* trigonal tellurium, Hᵢ defect: r2SCAN+rVV10, against HSE06's band edges depth of the deepest CTL from the closest band edge 0.18 eV, position of the defect's donor level below E_CBM 0.18 eV, acceptor level above the VBM 0.43 eV, H⁺ interstitial formation energy at the valence band edge 1.31 eV
* CaO₃ (No. 41), K_{Ca} defect: r2SCAN, against HSE06's band edges depth of the deepest CTL from the closest band edge 1.36 eV, acceptor level above the VBM 1.36 eV
* CdAg₂SiTeSe₃ (No. 8), Hᵢ defect: r2SCAN+rVV10, against HSE06's band edges depth of the deepest CTL from the closest band edge 0.55 eV, position of the defect's donor level below E_CBM 0.55 eV, acceptor level above the VBM 0.66 eV, H⁺ interstitial formation energy at the valence band edge 0.96 eV
* Y3BiO6 (R-3), Sr on Y's site: r2SCAN, against HSE06's band edges depth of the deepest CTL from the closest band edge 0.96 eV, EA − EV of the dopant 0.96 eV
* zinc blende carborundum, Ga_{Si} defect: r2SCAN, against HSE06's band edges depth of the deepest CTL from the closest band edge 0.27 eV, Ga acceptor level above the valence band maximum 0.27 eV
* TaBa₃As₃O (No. 62), Ag_{Ba} defect: r2SCAN+rVV10, against HSE06's band edges depth of the deepest CTL from the closest band edge 0.13 eV, Ag acceptor level above the valence band maximum 0.13 eV
* GaIn₃O₆ (No. 148), Coᵢ defect: r2SCAN, against HSE06's band edges depth of the deepest CTL from the closest band edge 1.35 eV
* orthorhombic perovskite barium titanium oxide, Agᵢ defect: r2SCAN, against HSE06's band edges depth of the deepest CTL from the closest band edge 1.74 eV
* Zn₇MgO₈ (No. 156), Li_{Zn} defect: r2SCAN, against HSE06's band edges depth of the deepest CTL from the closest band edge 0.49 eV, acceptor level above the VBM 0.49 eV
* In₄As₃P (No. 25), Hᵢ defect: a hydrogen-like model (on r2SCAN+rVV10's band mass) (remark: a hydrogen-like estimate) depth of the deepest CTL from the closest band edge 0.00 eV, position of the defect's donor level below E_CBM 0.00 eV
* Ir3Si5 (P21/c), Cr on Ir's site: r2SCAN, against HSE06's band edges depth of the deepest CTL from the closest band edge 0.25 eV
* Cd₈Te₇Se (No. 216), Mnᵢ defect: r2SCAN+rVV10, against HSE06's band edges depth of the deepest CTL from the closest band edge 0.07 eV
* SnInCuSe₄ (No. 82), Gaᵢ defect: r2SCAN, against HSE06's band edges depth of the deepest CTL from the closest band edge 0.60 eV
* CsTlF4 (Pbcm), Hg on Tl's site: r2SCAN, against HSE06's band edges depth of the deepest CTL from the closest band edge 1.87 eV, acceptor level above the VBM 2.70 eV, classical carrier capture barrier ΔEb 0.11 eV, E_peak of the acceptor emission 0.71 eV
* ZnSr₂AsN (No. 11), C_{N} defect: r2SCAN+rVV10, against HSE06's band edges depth of the deepest CTL from the closest band edge 0.74 eV, position of the defect's donor level below E_CBM 1.24 eV, acceptor level above the VBM 0.74 eV, classical carrier capture barrier ΔEb 0.12 eV, E_peak of the acceptor emission 0.41 eV
* Ag₂SeO₄ (silver(I) selenate) (No. 70), N_{O} defect: r2SCAN+rVV10, against HSE06's band edges depth of the deepest CTL from the closest band edge 1.03 eV, position of the defect's donor level below E_CBM 1.03 eV
* In₂Cs₂Sb₃ (No. 14), Hᵢ defect: r2SCAN+rVV10, against HSE06's band edges depth of the deepest CTL from the closest band edge 0.65 eV, position of the defect's donor level below E_CBM 0.83 eV, acceptor level above the VBM 0.65 eV, H⁺ interstitial formation energy at the valence band edge 0.80 eV
* brookite titania, Znᵢ defect: r2SCAN, against HSE06's band edges depth of the deepest CTL from the closest band edge 0.25 eV
* monoclinic HfO2 (P21/c), Mg on Hf's site: r2SCAN, against HSE06's band edges depth of the deepest CTL from the closest band edge 1.31 eV, peak emission energy Eem of the defect 3.10 eV, classical carrier capture barrier ΔEb 1.89 eV
* SnAg₂Se₃ (No. 9), Hᵢ defect: a hydrogen-like model (on r2SCAN+rVV10's band mass) (remark: a hydrogen-like estimate) depth of the deepest CTL from the closest band edge 0.01 eV, position of the defect's donor level below E_CBM 0.01 eV
* CaSr₃O₄ (No. 221), Mgᵢ defect: a hydrogen-like model (on r2SCAN's band mass) (remark: a hydrogen-like estimate) depth of the deepest CTL from the closest band edge 0.02 eV
* HfLa₂Se₅ (No. 62), Ca_{La} defect: a hydrogen-like model (on r2SCAN+rVV10's band mass) (remark: a hydrogen-like estimate) depth of the deepest CTL from the closest band edge 0.01 eV, acceptor level above the VBM 0.01 eV
* SrY₂O₄ (strontium yttrate) (No. 62), Ca_{Y} defect: r2SCAN, against HSE06's band edges depth of the deepest CTL from the closest band edge 0.97 eV, EA − EV of the dopant 0.97 eV
* Cd7ZnTe8 (F-43m), interstitial Mn: r2SCAN+rVV10, against HSE06's band edges depth of the deepest CTL from the closest band edge 0.18 eV
* TeSe₆Cl₂ (No. 15), Sb_{Te} defect: r2SCAN+rVV10, against HSE06's band edges depth of the deepest CTL from the closest band edge 0.79 eV, position of the defect's donor level below E_CBM 1.84 eV, EA − EV of the dopant 0.79 eV
* zinc blende magnesium sulphide, Li_{Mg} defect: r2SCAN, against HSE06's band edges depth of the deepest CTL from the closest band edge 1.44 eV, acceptor level above the VBM 1.44 eV, classical carrier capture barrier ΔEb 1.39 eV, E_peak of the acceptor emission 2.21 eV
* ZnCd₂S₃ (No. 44), Na_{Cd} defect: r2SCAN, against HSE06's band edges depth of the deepest CTL from the closest band edge 0.32 eV, acceptor level above the VBM 0.32 eV
* InMg₂AgTe₄ (No. 121), Sb_{Te} defect: r2SCAN+rVV10, against HSE06's band edges depth of the deepest CTL from the closest band edge 0.94 eV, acceptor level above the VBM 0.94 eV, classical carrier capture barrier ΔEb 0.92 eV, E_peak of the acceptor emission 0.90 eV
* In₃BiS₄ (No. 9), Feᵢ defect: r2SCAN+rVV10, against HSE06's band edges depth of the deepest CTL from the closest band edge 0.55 eV
* Be2Si2AsP3 (C2), interstitial Al: r2SCAN, against HSE06's band edges depth of the deepest CTL from the closest band edge 0.79 eV
* Cd₄Se₃S (No. 31), Na_{Cd} defect: r2SCAN+rVV10, against HSE06's band edges depth of the deepest CTL from the closest band edge 0.35 eV, acceptor level above the VBM 0.35 eV, E_peak of the acceptor emission 1.07 eV
* HgMgSeS (No. 160), Hᵢ defect: r2SCAN+rVV10, against HSE06's band edges depth of the deepest CTL from the closest band edge 0.03 eV, position of the defect's donor level below E_CBM 0.03 eV, acceptor level above the VBM 1.21 eV, H⁺ interstitial formation energy at the valence band edge 0.57 eV